According to LAK on r2SCAN geometries, an In atom (bonded to 6 O at 2.09 to 2.32 Å) in a-InGaZnO (In:Ga:Zn = 2:3:1) (quenched structure 3, no defects) (remark: such values missed their lab check, which had only other elements; a learned potential made the glass) has a quadrupole coupling C_Q of ¹¹⁵In of 185 MHz. According to r2SCAN molecular dynamics, one impact of a neutral 25 eV Ar atom on α-quartz SiO2(0001) with 9.7 geminal silanols per nm², after adding 5.6 HCl per nm² (incident along the normal, aimed at a point 0.1 Å from the highest Si atom, on a line that passes 1.22 Å from Cl 0.6 Å above the top and 0.10 Å from Si 1.1 Å below the top, slab at 0 K) (remark: not checked against measurements; one trajectory, not a mean) has an exit angle of the reflected Ar (from the normal) of 14 degrees and a scattering angle of the reflected Ar (from its incident direction) of 166 degrees. According to DD-PBE0 on HSE06 geometries, In on Si's site next to interstitial Cr in diamond cubic Si in Fd-3m (charge 0, spin 5/2, about C3v symmetry, nucleus: Cr with 9 Si at 2.50 to 2.81 Å and 1 In at 2.64 Å, part of the defect and with the most spin) has a net spin on the atom (in its Voronoi cell) of 3.726 electrons. According to harmonic transition-state theory on r2SCAN+rVV10//rev-vdW-DF2, the reaction MoO2F2* → MoO2F* + F* on Mo(110) precovered with 14.3 Al per nm² (1.12 nm² cell) (remark: the same calculation in rev-vdW-DF2 missed its lab check on clean surfaces' barriers; an adsorbed state may be short-lived; it may split as it lands; may be too fast, as any rise to the separated fragments isn't counted) has a log10 of the forward rate constant in s⁻¹ (200 °C) of 12.3, a log10 of the forward rate constant in s⁻¹ (300 °C) of 12.3 and a log10 of the forward rate constant in s⁻¹ (400 °C) of 12.4. At the r2SCAN+rVV10 level, the band of the C-H stretch of CH3 bonded to three Ru (the higher in wavenumber of 2 such; one mode per cell) at the reacting site after the step AlMe3 → AlMe2* + Me* on Ru(0001) covered by a quarter monolayer of hcp-hollow O in a (2×2) structure (1.0 nm² supercell) (remark: the product may have lower forms) shows a mean length of the stretching bonds of 1.097 Å and a Cartesian force constant between the bond's two atoms (along the bond) of 29.4 eV/Å². According to LDA, a (001) superlattice of anatase TiO2 and ZrO2 (5 and 1 cation planes in turn, stress-free, space group C2221, the ideal anatase cell's axes a ≤ b, single domain at 0 K and fixed strain) (remark: the same calculation in r2SCAN+rVV10 missed its lab check; functionals disagree on whether it's polar) has a mean static permittivity of 78.8, a static permittivity normal to the layers of 22.4, a static permittivity along a of 107, a static permittivity along b of 107 and a static permittivity along c of 22.4. At the r2SCAN with semicore states level, a Zn atom (bonded to 4 O at 1.86 to 2.22 Å) in a-In-Zn-O (cation ratio In:Zn = 1:1) (quenched structure 6, no defects) (remark: such values missed their lab check; a learned potential made the glass) shows a quadrupole coupling C_Q of ⁶⁷Zn of 34.4 MHz. According to HSE06, a defect pair of N incorporated on the O sublattice and Cu at an interstitial site (N_O–Cu_i) in α-Al2O3 (charge +1, spin 1/2, about C1 symmetry, nucleus: Al with 5 O at 1.87 to 1.98 Å and 1 N at 1.99 Å, 3.6 Å from the atom with the most spin) (remark: the isotropic part lacks core polarization) has a principal ²⁷Al hyperfine value (smallest in size) of 14.6 MHz, a principal ²⁷Al hyperfine value (middle in size) of 14.8 MHz and a principal ²⁷Al hyperfine value (largest in size) of 20.8 MHz. According to r2SCAN on HSE06 geometries, a defect pair of Li incorporated on the Ga sublattice and Be at an interstitial site (Li_Ga–Be_i) in GaN (charge +1, spin 1/2, about Cs symmetry, nucleus: Ga with 4 N at 1.89 to 2.03 Å and 1 Li at 2.28 Å, 2.03 Å from the atom with the most spin) (remark: the isotropic part lacks core polarization; in a test radical the isotropic part was over 25% off the all-electron value) has an isotropic ⁶⁹Ga hyperfine coupling a of -92.6 MHz and an axial ⁶⁹Ga hyperfine coupling b (A∥ = a + 2b) of 2.55 MHz. According to optB88-vdW//rev-vdW-DF2, CH3 adsorbed on the Al-terminated RuAl(100) surface pre-covered by 22.3 Ru nm⁻² (1.07 nm² surface supercell) (remark: the same calculation in rev-vdW-DF2 missed its lab check on clean surfaces; the surface itself rearranges; the layer rearranges into a lower form than its reference; the layer is metastable) has an adsorption energy (negative if bound) of -2.76 eV and a change in adsorption energy from the clean surface (positive if weaker) of -0.38 eV. According to HSE06 ΔSCF on r2SCAN geometries, an O atom (neighbours Ga at 1.84 Å (which has 4 O), Ga at 1.95 Å (4 O), Ga at 2.09 Å (4 O); 1.99 Å from the defect) at an O vacancy (charge +2; the missing O was bonded to 3 Ga; nearest metals Ga at 1.7 Å, Ga at 2.4 Å, Ga at 2.7 Å, Ga at 2.9 Å and Ga at 3.2 Å) in a-Ga-Zn-O (cation ratio Ga:Zn = 5:1) (remark: not checked against measurements; a learned potential made the glass; without the cell's charged background, about 0.2 eV higher per unit of positive charge) has a core-level O 1s binding-energy shift (relative to its element's mean in the defect-free film) of 0.56 eV. At the r2SCAN+rVV10//rev-vdW-DF2 level, the surface step AlH3(N(CH3)3)* → N(CH3)3* + AlH3* on Cl-precovered Ir(111) (6.8 Cl per nm²) (1.03 nm² surface supercell) (remark: the same calculation in rev-vdW-DF2 missed its lab check on clean surfaces' barriers; an adsorbed state may be short-lived; it may split as it lands; only an estimate, as no saddle converged) shows an activation barrier from the adsorbed reactant of 2.29 eV. At the r2SCAN+rVV10 level, the reaction Nb-O + H2 → Nb-H + H-O of one molecule with one Nb-O bond in Nb2O5 (amorphous) (min. found across such bonds) (remark: barely checked against measurements; a learned potential made the glass; probably about 0.2 eV too low, to judge by coupled cluster on molecules; the search is unsure in glasses with a metal; reducing the cations instead may be far more favourable; the attacked bond doesn't fully break) shows a transition-state energy (relative to the free gas and the empty glass) of 0.63 eV. At the rev-vdW-DF2 level, atomic H on the Mo/Si-terminated tetragonal MoSi2(110) surface (hydrogen overlayer of 9.3 atoms/nm² (5 per cell), most loosely bound atom at its most stable binding site, others left adsorbed) (remark: metastable, as a structure with two adatoms bonded lies lower) shows a largest displacement of a host atom (in the cell, from all its H atoms together) of 0.10 Å and a strain energy of the host lattice (in the cell, from all its H atoms together) of 0.16 eV. According to ωB97M-V/SMD//B3LYP-D4, the wet-etch step in which aqueous HF2⁻ breaks the Si-O bond of the SiO2 cluster model Si(OH)3-OSi(OSiH3)3 (1 M etchant, 3 more waters treated explicitly, associative channel) (remark: this method missed its lab check) has a Gibbs energy barrier at 25 °C (largest rise from the reactants or any minimum reached first) of 47.8 kJ/mol, a log10 of the Eyring rate per bond in s⁻¹ (25 °C, 1 mol/L of etchant) of 4.4 and a log10 of the second-order Eyring rate constant per bond in L mol⁻¹ s⁻¹ (25 °C, dilute limit) of 4.4. At the r2SCAN ΔSCF on r2SCAN+rVV10 geometries level, a C atom (in C8H21N2Sn; bonded to 3 C and Sn) of the adsorbed product of the step O-H* + Sn(tBu)(NMe2)3 → O-Sn(tBu)(NMe2)2* + HNMe2 on hydroxylated wz-ZnO(0001) (5.6 μ-OH nm⁻²) (surface coverage 0.92 nm⁻²) (remark: its lab check passed, but had no case like this; the slab has an unscreened polarization field; the slab's own field lowers the top's lines by roughly 0.2 eV against the substrate's; the product may have lower forms) shows a core-level C 1s binding energy (from the vacuum level of the adsorbate-free surface, calibrated to one measured line) of 287.89 eV. At the HSE06 level, interstitial H near the interface of pseudomorphic Al0.25Ga0.75As on GaAs(001) (5.6 Å into the Al0.25Ga0.75As from interface 1, bonded to 1 As + 1 Ga at charge +1, bonded to 1 Al at charge -1) (remark: one site in one model; its depth differs with its charge; this method missed its lab check) shows an effective correlation energy U (charge 0) of -1.06 eV. According to r2SCAN on HSE06 geometries, a defect pair of W incorporated on the Hf sublattice and Y incorporated on the Hf sublattice (W_Hf–Y_Hf) in ordered Hf0.5Zr0.5O2 in #7 (ferroelectric orthorhombic phase with alternating (001) planes of Hf and Zr, q = 0, S = 1/2, near-C1 symmetry) has a net spin on all the Hf atoms of 0.01 electrons, a net spin on all the O atoms of 0.22 electrons, a net spin on all the W atoms of 0.72 electrons, a net spin on all the Y atoms of 0.00 electrons and a net spin on all the Zr atoms of 0.04 electrons. According to HSE06, a defect pair of Si incorporated on the Zr sublattice and an O vacancy (Si_Zr–V_O) in m-ZrO2 (charge +1, spin 1/2, on the O site with 3 Zr at a mean 2.09 Å, about C1 symmetry, nucleus: O with 3 Zr at 2.05 to 2.13 Å, 3.49 Å from the atom with the most spin) (remark: this charge is never the stable one) has a net p spin on the atom (in its PAW sphere) of 0.013 electrons. According to r2SCAN+rVV10//rev-vdW-DF2, TiCpCl3 adsorbed on Al-terminated γ-TiAl(110) precovered with 7.3 Cl per nm² (1.37 nm² surface supercell) (remark: the same calculation in rev-vdW-DF2 missed its lab check on clean surfaces; the surface itself rearranges; the energy of spin polarization is rev-vdW-DF2's; the layer rearranges into a lower form than its reference; the search may have missed a lower arrangement of the layer; may include a further rebuilding of the surface; the layer is metastable; the slab's lower magnetic state isn't used) has an adsorption energy (negative if bound) of -1.12 eV and a change in adsorption energy from the clean surface (positive if weaker) of -0.21 eV. At the r2SCAN molecular dynamics level, the recoil ejection of Cl from the surface of amorphous InGaZnO4 loaded with 0.9 nm⁻² HCl, starting from the bare surface (T = 0 K, cell area A = 1.16 nm², E_recoil = 4.865 eV, outward and ⊥ surface, outermost Cl bound to 2 substrate Zn atoms, single trajectory) (remark: the fragment may still share charge with the slab where its flight was stopped; a learned potential made the glass) shows a kinetic energy of the Cl along the normal (at 10.3 fs) of 4.22 eV, a kinetic energy of the Cl along the normal (at 22.3 fs) of 3.11 eV, a kinetic energy of the Cl along the normal (at 34.3 fs) of 2.28 eV, a kinetic energy of the Cl along the normal (at 50.8 fs) of 1.58 eV, a kinetic energy of the Cl along the normal (at 68.8 fs) of 1.16 eV and a kinetic energy of the Cl along the normal (at 89.8 fs) of 0.96 eV. According to PBEsol on r2SCAN geometries, Nb hopping between interstitial positions in Ti2AlC in #194 (remark: not checked against measurements) has a migration barrier (within the (001) plane) of 0.52 eV, a solution energy at the highest saddle (against bulk Nb) of 2.65 eV, an energy of the true interstitial above the lowest form, where it takes a host atom's site of 0.23 eV and a migration barrier as a true interstitial, never resting on a host atom's site of 0.86 eV. According to HSE06, Mn incorporated on the Si sublattice (Mn_Si) in 3C-SiC in #216 (3C polytype, charge +1, spin 1, about Td symmetry, nucleus: C with 3 Si at 1.91 Å and 1 Mn at 1.92 Å, 1.92 Å from the atom with the most spin, mean of 4 alike) (remark: may be spin-contaminated) has an isotropic ¹³C hyperfine coupling a of -29.7 MHz, an axial ¹³C hyperfine coupling b (A∥ = a + 2b) of -5.85 MHz, a net spin on the atom (in its Voronoi cell) of -0.171 electrons, a net s spin on the atom (in its PAW sphere) of -0.012 electrons and a net p spin on the atom (in its PAW sphere) of -0.110 electrons. At the HSE06 ΔSCF level, an O atom (bonded to 3 Hf at 2.05 to 2.14 Å; 0.4 Å from the defect's centre; 3.2 Å into the monoclinic HfO2 from the interface) at an O vacancy (charge +2; 3.5 Å into the monoclinic HfO2 from the interface) in a stack of m-HfO2(001) on a-SiO2 (remark: atoms' shifts narrowly missed their lab check; one small model of the interface; atoms move off their sites; the defect has rebonded away from its first site) shows a core-level O 1s binding-energy shift (relative to the same atom without the defect) of 1.22 eV. At the LAK on r2SCAN geometries level, a Zn atom (bonded to 5 O; 3.44 Å from the defect) at an O vacancy with one H 3.8 Å away (charge -1; as H on metal; the missing O was bonded to 1 In, 1 Ga and 2 Zn; the metals nearest to the vacant site are Zn at 1.6 Å, In at 1.6 Å, Zn at 2.1 Å, Zn at 2.4 Å and Ga at 2.9 Å) in a-InGaZnO (In:Ga:Zn = 1:1:4) (remark: such values missed their lab check; a learned potential made the glass; it may ionize in a larger cell; metals trap two of the electrons, and in HSE06 such forms are almost never as stable as charge +1; the sign means little, as η is near 1) shows a quadrupole coupling C_Q of ⁶⁷Zn of 22.9 MHz. According to B3LYP-D4/C-PCM with no outer waters, solution-phase [Ru(NH3)6(H2O)]⁴⁺ in H2O (capped trigonal prism, S = 0) has a highest harmonic wavenumber of 3770 cm-1. At the harmonic transition-state theory on optB88-vdW//rev-vdW-DF2 level, the elementary reaction SiH2I2* → SiHI2* + H* on Si-terminated WSi2(112) (tetragonal phase) at a preadsorbed Si coverage of 14.5 nm⁻² (1.24 nm² surface supercell) (remark: the same calculation in rev-vdW-DF2 missed its lab check on clean surfaces' barriers; the surface itself rearranges; the layer rearranges into a lower form than its reference; the search may have missed a lower arrangement of the layer) shows a log10 of the reaction probability per collision from the gas (300 °C) of 0.0. According to RPBE on r2SCAN geometries, Ge on Ti's site in amorphous Ti42C17N41 (mean over sites) (remark: not checked against measurements; a learned potential made the glass; some hops differ from the host atom's; sites were chosen for an easy hop of the host's atom) has a binding energy to a neighbouring Ti vacancy (positive if they attract) of 0.46 eV. According to r2SCAN-D4/SMD//B3LYP-D4, Si–Si bond cleavage in the silicon cluster model SiH3-SiH3 by OH⁻ in aqueous solution (1 M etchant, 2 more waters treated explicitly, associative channel) (remark: this method missed its lab check; in ωB97M-V/SMD it lies below a neighboring minimum, so is no barrier from that side) has a Gibbs energy of the second transition state relative to the separated reactants (Si-Si breaks, 25 °C) of 30.4 kJ/mol. According to r2SCAN-D4/SMD//B3LYP-D4, aqueous-phase Ga–As bond scission in the GaAs cluster model Ga(OH)2(H2O)-AsH2 by CH3COOH (microsolvated by 3 extra waters, 1 mol/L etchant, metal binds the entering ligand first) (remark: this method missed its lab check; in ωB97M-V/SMD it lies below a neighboring minimum, so is no barrier from that side; includes the metal's uptake of water; the metal may hold too few waters) has a Gibbs energy of the first transition state relative to the separated reactants (Ga-O forms and H transfer, 25 °C) of -20.8 kJ/mol. At the r2SCAN on HSE06 geometries level, a defect pair of Ca incorporated on the Hf sublattice and Cu at an interstitial site (Ca_Hf–Cu_i) in monoclinic HfO2 in #14 (charge 0, spin 1/2, about C1 symmetry, nucleus: O with 1 Cu at 1.93 Å and 3 Hf at 2.14 to 2.21 Å, 1.93 Å from the atom with the most spin) (remark: in a test radical the isotropic part was over 25% off the all-electron value) shows an isotropic ¹⁷O hyperfine coupling a of -35.8 MHz and an axial ¹⁷O hyperfine coupling b (A∥ = a + 2b) of -17.4 MHz. At the LAK on r2SCAN geometries level, a Ga atom (bonded to 4 O; to 5 O without the defect; 2.29 Å from the defect) at an O vacancy (charge +2; the missing O was bonded to 3 Ga; nearest metals Ga at 2.3 Å, Ga at 2.3 Å, Ga at 2.5 Å, Ga at 3.1 Å and Ga at 3.1 Å) in a-Ga2O3 (remark: such values missed their lab check; a learned potential made the glass) shows a quadrupole coupling C_Q of ⁷¹Ga of 30.2 MHz.